PbZnSe2 (space group P3m1) by TASK → hole conductivity effective mass (directional harmonic mean) 0.543 m₀
InSn (space group Pm-3m) by DFT (PBE) → electronic density of states near the Fermi level (within about 0.2 eV) 0.526 states/eV per atom, mean magnitude of the group velocity on the Fermi surface 12.93 10⁵ m/s, stiffness matrix element C11 34.29 GPa, stiffness matrix element C12 43.57 GPa, stiffness matrix element C44 11.21 GPa